First-principles data

monoclinic zirconium(IV) oxide (space group P21/c), F_O-Nb_Zr pair, charge 0, spin 1, on the O site with 3 Zr at a mean 2.09 Å, about C1 symmetry, nucleus: Zr with 7 O at 2.06 to 2.27 Å, 3.38 Å from the atom with the most spin | DD-PBE0 on HSE06 geometries (remark: not checked against measurements) | ⁹¹Zr quadrupole coupling constant CQ: -22.5 MHz